{"compound": "OsP2", "space_group": "Pnnm", "system": "on the lattice of OsAs2", "method": "WC", "theoretical smallest direct gap [eV]": 0.828}
{"compound": "trigonal In2ScAlN4", "space_group": "P3m1, No. 156", "method": "GW (G0W0 from PBE)", "theoretical smallest direct gap [eV]": 1.507}